compound	space group	functional	magnetic moment [Bohr magnetons per atom]
titanium monosilicide	P-6m2, #187	r²SCAN	0.00
KNaAl2Te4	I422	r2SCAN+rVV10	0.00
CuZnTeI	P3m1	PBE	0.00
Cu3CsTe2	C2/m, #12	r²SCAN	0.00
AlYSi3	Imma, #74	PBEsol	0.00
CsAgPdBr6	F-43m	r2SCAN+rVV10	0.00
Tc3UC	Pm-3m, #221	PBEsol	0.00
Pd3Sr6P5	Cm, #8	r²SCAN	0.00
ZnPtSc	I4mm, #107	r²SCAN	0.00
sodium pertechnetate	Fd-3m, #227	r²SCAN	0.00
AlLaSi2	P-3m1, #164	r2SCAN+rVV10	0.00
Al2ScLi6	P-3m1, #164	r²SCAN	0.00
orthorhombic tungsten monoboride	-	r²SCAN	0.00
HgAl2O4	Fd-3m	r2SCAN+rVV10	0.00
PbBr6	C2/m	r²SCAN	0.00
half-Heusler CdLiAs	F-43m, #216	r2SCAN+rVV10	0.00
K2TeS2	Imm2, #44	r²SCAN	0.00
Fe3GdB2	P6/mmm, #191	r²SCAN	0.35
double perovskite InNaRb2F6	-	HSE06	0.00
Rh4MgY	F-43m, #216	r²SCAN	0.00
KICl2	Pnma	r2SCAN+rVV10	0.00
Pd2SrAs2	I4/mmm, #139	PBEsol	0.00
ThKSe4	Cmmm, #65	r2SCAN+rVV10	0.00
PtThPo	P4/nmm, #129	r²SCAN	0.00